{"compound": "Ta4W5", "space_group": "P-3m1", "method": "HSE", "average DOS within approximately ±0.2 eV of the Fermi level [states/eV per atom]": 0.600}
{"compound": "CaRhP", "space_group": "I41md", "system": "(110) surface, 10.2 Å film", "method": "r2SCAN+SOC", "average DOS within approximately ±0.2 eV of the Fermi level [states/eV per atom]": 0.374}
{"compound": "BaCaLa", "space_group": "P4/nmm", "system": "(100) surface, 3.9 Å film", "method": "r²SCAN", "remark": "doubtful: a label or description may not fit the structure that was computed", "average DOS within approximately ±0.2 eV of the Fermi level [states/eV per atom]": 1.706}
{"compound": "C40 TiSi₂", "space_group": "P6₂22, #180", "system": "(112̄0)-oriented surface, slab thickness = 8.6 Å", "method": "DFT-LDA", "average DOS within approximately ±0.2 eV of the Fermi level [states/eV per atom]": 0.566}
{"compound": "Ti3Nb3Ge2Si", "space_group": "P-62m", "system": "(10-10) surface, 11.8 Å film", "method": "r2SCAN+SOC", "average DOS within approximately ±0.2 eV of the Fermi level [states/eV per atom]": 0.688}
{"compound": "Ti-Rh compound Ti₂Rh", "space_group": "I4/mmm, #139", "system": "(110)-oriented surface, slab thickness = 6.4 Å", "method": "HSE", "average DOS within approximately ±0.2 eV of the Fermi level [states/eV per atom]": 0.885}
{"compound": "LaRuGe", "space_group": "P4/nmm", "system": "(100) surface, 17.2 Å film", "method": "r2SCAN+SOC", "average DOS within approximately ±0.2 eV of the Fermi level [states/eV per atom]": 0.739}
{"compound": "zirconium gold carbide Zr₃AuC", "space_group": "Cmcm, #63", "system": "(110)-oriented surface, slab thickness = 12.9 Å", "method": "r2SCAN+SOC", "average DOS within approximately ±0.2 eV of the Fermi level [states/eV per atom]": 0.620}
{"compound": "Pt-Hg compound PtHg", "space_group": "P4/mmm, #123", "system": "(110)-oriented surface, slab thickness = 8.4 Å", "method": "WC", "average DOS within approximately ±0.2 eV of the Fermi level [states/eV per atom]": 0.375}
{"compound": "yttrium bismuth telluride Y₂BiTe", "space_group": "R3̄m, #166", "system": "(112̄0)-oriented surface, slab thickness = 4.4 Å", "method": "HSE", "remark": "doubtful", "average DOS within approximately ±0.2 eV of the Fermi level [states/eV per atom]": 0.623}
{"compound": "Hf-Ta-Ni compound Hf₃TaNi₂", "space_group": "Fmm2, #42", "system": "(110)-oriented surface, slab thickness = 4.4 Å", "method": "r2SCAN+rVV10", "average DOS within approximately ±0.2 eV of the Fermi level [states/eV per atom]": 1.276}
{"compound": "Au-Ag-In compound Au₆AgIn₂", "space_group": "P4₂/mnm, #136", "system": "(100)-oriented surface, slab thickness = 4.4 Å", "method": "HSE", "remark": "doubtful", "average DOS within approximately ±0.2 eV of the Fermi level [states/eV per atom]": 0.177}
{"compound": "Pt-Pd-Zn compound Pt₄Pd₄Zn", "space_group": "I4/mmm, #139", "system": "(100)-oriented surface, slab thickness = 8.2 Å", "method": "r²SCAN", "average DOS within approximately ±0.2 eV of the Fermi level [states/eV per atom]": 1.255}
{"compound": "Mn-Al compound MnAl", "space_group": "I4₁/amd, #141", "system": "(101)-oriented surface, slab thickness = 13.2 Å", "method": "GGA-PBEsol", "average DOS within approximately ±0.2 eV of the Fermi level [states/eV per atom]": 0.729, "spin polarisation of the electronic states near the Fermi level [%]": -21.40, "largest single-site spin moment (m_max) [Bohr magnetons]": 3.407}
{"compound": "zirconium nickel germanide ZrNi₂Ge₃", "space_group": "I4/mmm, #139", "system": "(001)-oriented surface, slab thickness = 11.9 Å", "method": "DFT-LDA", "average DOS within approximately ±0.2 eV of the Fermi level [states/eV per atom]": 0.655}
{"compound": "potassium thulium sulfide KTmS₂", "space_group": "R3̄m, #166", "method": "PBEsol+SOC", "average DOS within approximately ±0.2 eV of the Fermi level [states/eV per atom]": 1.899, "largest single-site spin moment (m_max) [Bohr magnetons]": 1.492, "largest magnitude of the atomic orbital moment μL [Bohr magnetons]": 2.573}
{"compound": "Hf-Ir-Co compound Hf₂IrCo₂", "space_group": "P4/mbm, #127", "system": "(100)-oriented surface, slab thickness = 9.9 Å", "method": "DFT-LDA", "remark": "doubtful", "average DOS within approximately ±0.2 eV of the Fermi level [states/eV per atom]": 1.158}
{"compound": "Hf1 Sb1 Se4", "space_group": "C2/m, #12", "system": "ultrathin sheet, thickness of 4 layers", "method": "optB88-vdW", "average DOS within approximately ±0.2 eV of the Fermi level [states/eV per atom]": 0.451}
{"compound": "Mg-La-Ir-Pd compound Mg₃La₃IrPd₂", "space_group": "P6̄2m, #189", "system": "(101̄0)-oriented surface, slab thickness = 19.4 Å", "method": "v2-sregTM", "average DOS within approximately ±0.2 eV of the Fermi level [states/eV per atom]": 0.743}
{"compound": "IrAu2Zn5", "space_group": "I4/mmm", "system": "(100) surface, 8.0 Å film", "method": "DFT-LDA", "average DOS within approximately ±0.2 eV of the Fermi level [states/eV per atom]": 0.271}
{"compound": "TiMnSb", "space_group": "P63/mmc", "system": "(11-20) surface, 6.7 Å film", "method": "DFT-LDA", "remark": "doubtful", "average DOS within approximately ±0.2 eV of the Fermi level [states/eV per atom]": 0.960, "spin polarisation of the electronic states near the Fermi level [%]": -28.59, "largest single-site spin moment (m_max) [Bohr magnetons]": 3.770}
{"compound": "Y-Ni-Cu compound Y₂Ni₃Cu", "space_group": "P6₃/mmc, #194", "system": "(101̄0)-oriented surface, slab thickness = 8.8 Å", "method": "N12", "average DOS within approximately ±0.2 eV of the Fermi level [states/eV per atom]": 0.700}
{"compound": "lanthanum tin telluride La₅SnTe₄", "space_group": "I4/m, #87", "system": "(110)-oriented surface, slab thickness = 14.4 Å", "method": "GGA-PBEsol", "average DOS within approximately ±0.2 eV of the Fermi level [states/eV per atom]": 0.574}
{"compound": "strontium scandium arsenide SrScAs", "space_group": "I4/mmm, #139", "method": "r²SCAN", "average DOS within approximately ±0.2 eV of the Fermi level [states/eV per atom]": 1.068}
{"compound": "Ti-V compound TiV₅", "space_group": "Cmmm, #65", "system": "(100)-oriented surface, slab thickness = 4.3 Å", "method": "optB88-vdW", "average DOS within approximately ±0.2 eV of the Fermi level [states/eV per atom]": 1.107}
{"compound": "palladium antimonide Pd₃Sb₂", "space_group": "Ibam, #72", "system": "(010)-oriented surface, slab thickness = 21.7 Å", "method": "HSE", "average DOS within approximately ±0.2 eV of the Fermi level [states/eV per atom]": 0.306}
{"compound": "titanium tantalum carbide TiTa₂C₂", "space_group": "C2/c, #15", "method": "GGA-PBEsol", "average DOS within approximately ±0.2 eV of the Fermi level [states/eV per atom]": 0.545, "shear modulus (VRH average) [GPa]": 112.4, "VRH Young's modulus [GPa]": 290.6, "Poisson's ratio (Voigt–Reuss–Hill average)": 0.293, "longitudinal sound velocity vl (polycrystalline) [km/s]": 5.759, "aggregate shear-wave velocity VS [km/s]": 3.118}
{"compound": "Ti-Fe-Co-Ga compound TiFeCoGa", "space_group": "F4̄3m, #216", "system": "(110)-oriented surface, slab thickness = 4.1 Å", "method": "GGA-PBEsol", "average DOS within approximately ±0.2 eV of the Fermi level [states/eV per atom]": 1.056, "spin polarisation of the electronic states near the Fermi level [%]": -56.78, "largest single-site spin moment (m_max) [Bohr magnetons]": 1.229}
{"compound": "V5MnFe4", "space_group": "P4/mmm", "system": "(110) surface, 6.0 Å film", "method": "GGA-PBEsol", "average DOS within approximately ±0.2 eV of the Fermi level [states/eV per atom]": 0.892, "spin polarisation of the electronic states near the Fermi level [%]": -1.48, "largest single-site spin moment (m_max) [Bohr magnetons]": 0.067}
{"compound": "Ti-Pt-Cu compound Ti₂Pt₃Cu₃", "space_group": "R32, #155", "system": "(101̄0)-oriented surface, slab thickness = 8.1 Å", "method": "HSE", "average DOS within approximately ±0.2 eV of the Fermi level [states/eV per atom]": 0.358}
{"compound": "Ca-Pd-Sn compound CaPd₂Sn", "space_group": "Pmmn, #59", "system": "(100)-oriented surface, slab thickness = 11.4 Å", "method": "DFT-LDA", "average DOS within approximately ±0.2 eV of the Fermi level [states/eV per atom]": 0.461}
{"compound": "Y4PdCu2Zn", "space_group": "R-3m", "system": "(11-20) surface, 12.2 Å film", "method": "HSE", "average DOS within approximately ±0.2 eV of the Fermi level [states/eV per atom]": 0.606}